First-principles data

tetragonal ordered Hf0.5Ti0.5N (P4/mmm) by BLYP => N(E) within ~0.4 eV of EF 0.409 states/eV per atom
tetragonal WReO6 (P4/mmm), N substituting for O (N(O)) (next to 2 Re), site fraction 1/24 by PBE => unit cell dimension a 5.398 Å, unit cell dimension c 3.825 Å, mean distance between the dopant and its 2 nearest neighbours 1.831 Å, relative change in volume per atom 0.446 %
trigonal La2YLuO6 (P3m1) by SevenNet-0 (machine-learned potential) => E_f -3.49 eV atom⁻¹
(100)-oriented monoclinic Ta2NbAl9 surface (C2/m), 12.7 Å thick layer by WC => work function φ 3.95 eV